Simulation summary

With r2SCAN on r2SCAN+rVV10 geometries, we obtain for a surface Y atom (bonded to 5 O, and to Cl of the adsorbate; 1.3 Å below the adsorbate-free surface's top heavy atom; one of 2 alike) beside intact adsorbed MoO2Cl2 on bare (111) surface of cubic bixbyite Y<sub>2</sub>O<sub>3</sub> (surface concentration Γ = 0.52 nm⁻²) (remark: partly dissociated, with a bond stretched by over 18%; at best metastable, as a reacted form is lower) an initial-state Bader charge of Y (no core hole) of 2.14 e, an atoms-in-molecules (AIM) charge on Y with the core vacancy present and its charge counted of 2.45 e and a spread of the Y 3d5/2 initial-state shifts across like atoms (highest minus lowest) of 0.11 eV.